DFT results

Calculations on iPrOH adsorbed on bare Co(0001) (coverage 1.19 per nm², intact) with r²SCAN+rVV10 yield a net Bader charge on the adsorbate of -0.01 e, a work function change on adsorption of -1.12 eV and a magnitude of the adsorbate's Hirshfeld spin moment of 0.03 μB. Calculations on SiCl₂ adsorbed on the Si-terminated C54-TiSi₂(111) surface precovered with 8.8 Si atoms/nm² (1.36 nm² cell) with rev-vdW-DF2 yield a net Bader charge on the adsorbate of -0.08 e, a work function change on adsorption of 0.01 eV and a highest harmonic wavenumber of the adsorbate of 536 cm-1. With rev-vdW-DF2, we obtain for SiH₃SiH adsorption on Ni-terminated δ-Ni₂Si(100), axes ordered b < a < c a net Bader charge on the adsorbate of 0.21 e, a work function change on adsorption (one adsorbate per 1.05 nm²) of -0.04 eV and a highest harmonic wavenumber of the adsorbate of 2070 cm-1. Calculations on In(acac)3 adsorbed on hydroxylated β-Ga2O3(010), with 5.8 terminal OH and 5.8 bridging OH per nm² (coverage 0.49 per nm², intact) with r²SCAN+rVV10 (remark: partly dissociated, with a bond stretched by over 18%) yield a net Bader charge on the adsorbate of 0.01 e and a vacuum level shift on adsorption of -0.61 eV. With rev-vdW-DF2, we obtain for the CH₂C(O)O adsorbate on Ir(111) a net Bader charge on the adsorbate of -0.69 e, a work function change on adsorption (one adsorbate per 1.03 nm²) of -0.13 eV and a highest harmonic wavenumber of the adsorbate of 3093 cm-1. With r²SCAN+rVV10, we obtain for benzene adsorbed on bare TiN(100) (coverage 0.86 per nm², intact) a net Bader charge on the adsorbate of -0.05 e and a work function change on adsorption of -0.22 eV. Calculations on benzaldehyde adsorbed on amorphous Si2N2O with 1.7 NH2, 3.4 OH and 3.4 NH per nm² (coverage 0.85 per nm², intact) with r²SCAN+rVV10 (remark: one small patch, and a learned potential made the glass; the surface is metastable, as it has a lower form) yield a net Bader charge on the adsorbate of 0.03 e and a vacuum level shift on adsorption of -0.43 eV. Calculations on the BHN(CH₃)₂ adsorbate on Mo(321) with rev-vdW-DF2 yield a net Bader charge on the adsorbate of -0.72 e, a work function change on adsorption (one adsorbate per 1.11 nm²) of -0.63 eV and a highest harmonic wavenumber of the adsorbate of 3010 cm-1. With r²SCAN+rVV10, we obtain for C₂F₆ on the hydroxylated (0001) face of alpha-phase Al₂O₃ bearing 15.3 bridging OH nm⁻² (coverage 0.73 per nm², intact) a net Bader charge on the adsorbate of -0.02 e and a vacuum level shift on adsorption of 0.01 eV. With rev-vdW-DF2, we obtain for CN on Rh(111) with 6.0 preadsorbed N atoms per nm² (1.01 nm² cell) (remark: the layer has a lower arrangement that the search missed) a net Bader charge on the adsorbate of -0.47 e, a work function change on adsorption of 0.37 eV and a highest harmonic wavenumber of the adsorbate of 1891 cm-1. With r²SCAN+rVV10, we obtain for atomic F adsorbed on bare rutile TiO2(110) (coverage 0.87 per nm²) (remark: a self-trapped state could be lower; the gap nearly closes, so it's sensitive to the cell and method) a net Bader charge on the adsorbate of -0.59 e, a vacuum level shift on adsorption of 0.56 eV and a magnitude of the adsorbate's Hirshfeld spin moment of 0.00 μB. Calculations on Al(N(CH3)2)3F adsorbed on Al-terminated RuAl(100) with rev-vdW-DF2 yield a net Bader charge on the adsorbate of -1.24 e, a work function change on adsorption (one adsorbate per 1.61 nm²) of -0.21 eV and a highest harmonic wavenumber of the adsorbate of 3043 cm-1.